Simulation summary

Calculations on the reaction Si-O + H2 → Si-H + H-O of one molecule with one Si-O bond in Si₂₈B₆P₄O₇₅ glass (a borophosphosilicate with Si, B and P in the atomic proportions 14:3:2) (in the product structure for one 1.6 Å bond of the attacked SiO4 unit, selected for low transition-state energy, the leaving O bridging 2 Si at an angle of 149°) with r²SCAN+rVV10 (remark: the glass is a bond-switching model) yield a distance between the attacked Si and the leaving O of 2.63 Å, a separation between the Si under attack and the incoming molecule's attacking H of 1.44 Å, a H···H distance (attacking atom of the molecule to transferred atom) of 2.02 Å and a leaving O–transferred H separation of 0.99 Å.
With DFT-r2SCAN, we obtain for an O atom (bonded to 1 In, 1 Ga and 1 Zn; 2.86 Å from the defect) at interstitial H (charge -1; as a hydroxyl; nearest metals Ga at 2.4 Å, Ga at 2.5 Å, Zn at 2.5 Å, Ga at 2.8 Å and In at 2.8 Å) in amorphous InGaZnO4 (cooled at 3 K/ps) (remark: not checked against measurements; a learned potential made the glass; the structure isn't a minimum in HSE06; metals trap two of the electrons, and in HSE06 such forms are almost never as stable as charge +1; includes a lasting rearrangement of the glass; without the cell's charged background, about 0.2 eV higher per unit of positive charge; with the core hole its sign may differ) an O 1s binding energy shift without final-state effects, relative to the O average in the defect-free film of -0.21 eV and an initial-state O 1s core-level shift (CLS) from the same atom's binding energy in the pristine structure of -0.35 eV.
Calculations on a two-atom system of uncharged S and Ir in free space (lowest-energy state found, zero impact parameter, as a function of c.m. collision energy) with scalar-relativistic CCSD(T) (remark: not checked against measurements; lacks spin-orbit coupling, which matters here) yield a minimum internuclear distance at a collision energy of 1 eV of 1.612 Å, a minimum internuclear distance at a collision energy of 3 eV of 1.559 Å, a minimum internuclear distance at a collision energy of 10 eV of 1.444 Å, a minimum internuclear distance at a collision energy of 30 eV of 1.276 Å and a minimum internuclear distance at a collision energy of 100 eV of 1.046 Å.
Calculations on the reaction Al-O + H2O → Al-OH + H-O of one molecule with one Al-O bond in amorphous HfAl₂O₅ network (single site chosen for a low-energy TS and product: bond length 1.73 Å, Al under attack bound to 4 O, departing O bound to 3 Al with angles of 116° and 125° to that bond) with rev-vdW-DF2 on r²SCAN+rVV10 geometries (remark: the same calculation in r2SCAN+rVV10 missed its lab check on reaction energies; a learned potential made the glass; other bonds change too; the search is unsure in glasses with a metal; the molecule falls apart with next to no barrier; the attacked bond doesn't fully break) yield a ΔE_rxn (vs. free molecule + empty glass, negative = favourable) of -0.58 eV.
With ωB97M-V/SMD//B3LYP-D4, we obtain for the second intermediate in the aqueous cleavage of the Si-O bond of SiF3-OSiH3 (a cluster model of SiO2) by HF with HCl (3 further explicit waters, etchant at 1 mol/L, its parts already together, associative path; at this point: adduct) a WBI(Si–O_leaving) of 0.45, an intrinsic atomic orbital (IAO) charge on the Si center of 2.09 e and a leaving O atom charge (IAO) of -0.85 e.
Calculations on the gas-phase ion-pair formation e⁻ + AlMe2(OH) → AlMe2⁺ + OH⁻ + e⁻ with CCSD(T)//ωB97X-D3(BJ) (remark: not checked against measurements) yield a thermodynamic threshold energy at 0 K of 10.05 eV.
With transition-state theory on HSE06-D3(BJ)//r²SCAN+rVV10, we obtain for the reaction Hf(NMe2)4 → HfC8H24N4(H2)* (in which the surface's O-H bond parts, with what it took from the surface in brackets; Hf(NMe2)4 = tetrakis(dimethylamido)hafnium) at a full inhibitor layer of trimethoxy(propyl)silane (bound by Si(nPr)(OMe)3 + H* → SiC5H13O2* + CH4O; 1.6 per nm²), less one molecule per cell, on a-Ta₂O₅ with an OH site density of 4.7 sites/nm² (in-plane cell area 1.27 nm², pressure of the gas 10 Pa) (remark: not checked against measurements; one patch of a glass that a learned potential made; the product can fall back, so it assumes a further step that takes 1 s; the slab has a lower form; with estimated vibrations) a log10 of the net turnover frequency in s⁻¹ at 150 °C, neglecting competing reactions of -1.7, a log10 of the net turnover frequency in s⁻¹ at 250 °C, neglecting competing reactions of -5.2 and a log10 of the net turnover frequency in s⁻¹ at 350 °C, neglecting competing reactions of -7.6.
With detailed balance with unit sticking on rev-vdW-DF2, we obtain for C₂H₆(ads) on Ni(111) (remark: this method missed its lab check on binding energies) a log10 of the thermal desorption rate constant k_des in s⁻¹ at 200 °C of 11.7, a log10 of the thermal desorption rate constant k_des in s⁻¹ at 300 °C of 12.0 and a log10 of the thermal desorption rate constant k_des in s⁻¹ at 400 °C of 12.2.
With HSE06-D3(BJ)//r²SCAN+rVV10, we obtain for the reaction Ru(tmm)(CO)3 → Ru(tmm)(CO)2* + CO (Ru(tmm)(CO)3 = tricarbonyl(trimethylenemethane)ruthenium) on amorphous Si₂N₂O (1.7 NH₂/nm², 3.4 OH/nm², 3.4 NH/nm²) (1.18 nm² periodic slab model) (remark: r2SCAN+rVV10 missed its lab check on barriers; its edge-sharing tetrahedra may be unusually reactive; one patch of a glass that a learned potential made; the slab has a lower form) an energy barrier with respect to the adsorbed state of 1.74 eV and an E_TS relative to the separated reactants of 0.95 eV.
With r²SCAN on r²SCAN+rVV10 geometries, we obtain for a surface Ru atom (bonded to 9 Ru, and to N of the adsorbate; 0.1 Å above the adsorbate-free surface's top heavy atom; one of 2 alike) beside the adsorbed product of the step SiMe3(NMe2) → SiMe3* + NMe2* on adsorbate-free Ru(0001) (adsorption density 0.99 nm⁻²) (remark: the product may have lower forms) a Bader charge on Ru in the ground state of 0.13 e and a Bader charge on Ru in the core-hole state, including the charge of the hole of -0.17 e.
Calculations on an isolated pair of neutral Ne and Na atoms (lowest electronic state found, relative to the separate atoms) with scalar-relativistic MP2 (remark: not checked against measurements) yield a V(r = 1.4 Å) of 5.047 eV, a V(r = 1.5 Å) of 3.167 eV, a V(r = 1.6 Å) of 2.017 eV, a V(r = 1.8 Å) of 0.877 eV, a V(r = 2 Å) of 0.439 eV and a V(r = 2.2 Å) of 0.259 eV.
With HSE06+rVV10 on r²SCAN+rVV10 geometries, we obtain for single Ru atom on S-deficient freestanding monolayer 1T-TiS₂, with a closest pair of S atoms removed from the top and bottom surfaces (remark: not checked against measurements; the empty opening is metastable) a through-sheet diffusion barrier from where the atom lands of 1.06 eV.